First-principles data

crystal & system & theory & remark & result \\
\hline
2×2 adatom structure of clean Ge(111) & reaction Si2H6(g) → Si2H5* + H* (dissociative adsorption; Si2H5 goes to the Ge rest atom and H to the Ge adatom) at an adatom and the nearest rest atom (bare Ge and bare Ge), 1.66 nm² surface cell & rev-vdW-DF2//r2SCAN+rVV10 & not checked against measurements & precursor-state adsorption energy before reaction (negative = bound) -0.36 eV; E(product) − E(separated reactants) -0.72 eV \\
a-SiO2 carrying 1.4 free OH nm⁻² & ligand transfer O* + NbF5 → O-NbF4* + F*, which hands F to a top Si atom (originally bonded to 4 O), 1.45 nm² surface cell & RPBE//r2SCAN+rVV10 & not checked against measurements; one patch of a glass that a learned potential made; the site is in a strained three-membered ring; the surface is metastable, as it has a lower form & adsorption energy of the unreacted molecule (negative = exothermic) 0.41 eV; energy of the product relative to the separated reactants -0.04 eV; reaction energy relative to the separated reactants, at the most favorable site found -1.14 eV \\
Si(100)-(2×1) with each dimer carrying OH on one atom and H on the other, OH always on the same side of the row & reaction O-H* + GaMe3 → O-GaMe2* + CH4 (first ligand exchange), 1.18 nm² surface cell & rev-vdW-DF2//r2SCAN+rVV10 & not checked against measurements & precursor-state adsorption energy before reaction (negative = bound) -0.75 eV; reaction energy from separated reactants to separated products -1.56 eV; energy of the adsorbed products relative to the separated reactants, before desorption -1.47 eV \\
bare MgO(100) & ligand transfer O* + Hacac → O-H* + acac*, which hands acac to a top Mg atom (originally bonded to 5 O), 1.41 nm² cell & RPBE//r2SCAN+rVV10 & not checked against measurements & adsorption energy of the unreacted molecule (negative = exothermic) 0.22 eV; energy of the product relative to the separated reactants -0.05 eV \\
clean silicon (001) surface with a 2×1 reconstruction & reaction AsH3(g) → AsH2* + H* (dissociative adsorption; AsH2 goes to the Si atom and H to the Ge atom) at neighbouring atoms of two dimers in one row (bare Si and bare Ge), 2.36 nm² surface cell & rev-vdW-DF2//r2SCAN+rVV10 & not checked against measurements & precursor-state adsorption energy before reaction (negative = bound) -0.82 eV \\
unpassivated clean AlN(10-10) surface & reaction Al(CH3)3(g) → Al(CH3)2* + CH3* (dissociative adsorption; Al(CH3)2 goes to the N atom and CH3 to the Al atom) at two bonded surface atoms (bare Al and bare N), 1.23 nm² surface cell & r2SCAN+rVV10 & not checked against measurements & precursor-state adsorption energy before reaction (negative = bound) -3.02 eV; E(product) − E(separated reactants) -3.12 eV \\
OH-covered a-InGaZnO4 with 6.9 OH nm⁻² & reaction O-H* + SiMe3(NMe2) → O-SiMe3* + HNMe2 (first ligand exchange), 1.16 nm² surface cell & RPBE//r2SCAN+rVV10 & not checked against measurements; one patch of a glass that a learned potential made & precursor-state adsorption energy before reaction (negative = bound) 0.39 eV; reaction energy from separated reactants to separated products -0.51 eV; reaction energy ΔE, separated reactants → separated products, at the most favorable site found -0.44 eV; energy of the adsorbed products relative to the separated reactants, before desorption -0.27 eV; E_des of the gaseous product -0.23 eV \\
fluorinated wurtzite ZnO (10-10) surface with an F coverage of 11.9 nm⁻² & ligand transfer F* + SiCl4 → Cl* + SiFCl3, which hands Cl to a top Zn atom (originally bonded to 4 F and 1 O), 1.34 nm² surface cell & rev-vdW-DF2//r2SCAN+rVV10 & not checked against measurements; the surface is metastable, as it has a lower form & adsorption energy of the unreacted molecule (negative = exothermic) -0.38 eV; reaction energy from the separated reactants to the separated products -1.00 eV; ΔE from separated reactants to adsorbed products, prior to desorption -1.30 eV; desorption energy (E_des) of the gas-phase product 0.30 eV \\
a-HfO2 surface, no adsorbates & ligand transfer O* + Hacnac → O-H* + acnac* (acnac = 4-iminopent-2-en-2-olate), which hands acnac to a top Hf atom (originally bonded to 5 O), 1.19 nm² surface cell & r2SCAN+rVV10 & not checked against measurements; one patch of a glass that a learned potential made & adsorption energy of the unreacted molecule (negative = exothermic) -2.52 eV; energy of the product relative to the separated reactants -2.10 eV; reaction energy (from the separated reactants to the product, in the surface's lowest form found) -3.05 eV \\
NH2/NH-terminated β-Si3N4(0001) (6.0 NH2/nm², 6.0 NH/nm²) & etch step (*N)2(*NH)Si(OH) + HCOOH(g) → (*N)(*NH)Si(OCHO)(OH) + *NH (HCOOH breaking the Si-N back bond (to *N)), 1.50 nm² surface cell & HSE06-D3(BJ)//r2SCAN+rVV10 with a ωB97M-V cluster correction & not checked against measurements & adsorption energy of the pre-reaction complex (negative if exothermic) -0.69 eV; energy change on forming the product from the separated reactants 1.06 eV \\
otherwise clean GaAs(001)-c(4×4)α & reaction AsH3(g) + CH3* → AsH2* + CH4(g) (exchange with a surface group; the molecule's H atom bonds to the surface group's C atom, and the rest of the molecule stays on the surface) at a surface Ga atom, a neighbouring As bears H, the dimer is the middle one of its block, 1.28 nm² cell & RPBE//r2SCAN+rVV10 & not checked against measurements & precursor-state adsorption energy before reaction (negative = bound) -0.02 eV; reaction energy from separated reactants to separated products -0.05 eV; energy of the adsorbed products relative to the separated reactants, before desorption 0.05 eV; E_des of the gaseous product -0.10 eV \\
otherwise hydrogen-covered (000-1) face of 4H-SiC with bilayer steps & reaction SiH3Cl(g) → SiH3* + Cl* (dissociative adsorption; SiH3 goes to the C atom and Cl to the Si atom) at an atom of a step's edge and a top atom bonded to it (bare Si and bare C), 2.62 nm² surface cell & RPBE//r2SCAN+rVV10 & not checked against measurements & precursor-state adsorption energy before reaction (negative = bound) 0.22 eV; E(product) − E(separated reactants) -2.23 eV \\